First-principles data

| Formula | System | Method | Remark | Stable charge state q at E_F = E_V (amorphous InGaZn4O7) [e] | Stable charge state at the CBM of amorphous InGaZn4O7 [e] |
|---|---|---|---|---|---|
| Mg on Hf's site near the interface of amorphous HfO2 on amorphous InGaZn4O7 | 0.7 Å into the amorphous HfO2 from interface 1, at a site bonded to 5 O | HISS | one site in one model; shallow levels aren't counted | 2 | -2 |
| N_O-H complex near the a-Al2O3/a-InGaZn4O7 interface | 2.2 Å into the amorphous InGaZn4O7 from interface 1 | DFT-r2SCAN | one site in one model; shallow levels aren't counted; the passivant doesn't stay bonded at the defect; includes a wider rearrangement of the stack; a more oxidized form may be more stable; its depth differs with its charge | 6 | 0.00 |